First-principles data

GaN, (In_{Ga}–H_{i}) defect complex, in its lowest form at each charge
functional: DFT (r2SCAN)
remark: not checked against measurements
transition level above valence band (+1/-1): 2.22 eV
pressure coefficient of the transition level's height above the valence band (+1/-1): 1 meV/GPa
pressure coefficient of the transition level's depth below the conduction band (+1/-1): 35 meV/GPa

pristine W(110) surface, reaction TiCl4 → TiCl3* + Cl* (dissociative adsorption), 1.13 nm² cell
functional: RPBE//r²SCAN+rVV10
remark: not checked against measurements; a more strongly bound state lies off this path
adsorption energy before reaction (negative if bound): -1.34 eV

B-Nb2O5 (space group C2/c), point defect Br_{O}, on the 4e site with 2 Nb neighbours at a mean 1.93 Å
functional: r²SCAN with HSE06 band edges + a polaron self-interaction correction
remark: the host's gap is unsure; this method missed its lab check
transition level above valence band (+1/0): 3.73 eV
transition level below conduction band (+1/0): 0.33 eV

InP (space group F-43m), Se_P substitutional defect at a 90° Shockley partial with In core, Burgers vector 1/6⟨112⟩, line along ⟨110⟩, glide plane (111), core structure: glide set, with the double-period reconstruction, one defect per 16.7 Å of line
functional: DFT (r2SCAN)
distance from Se to its nearest atom (in the bulk, charge +1): 2.73 Å
Löwdin charge of Se (in the bulk, charge +1): -0.18 e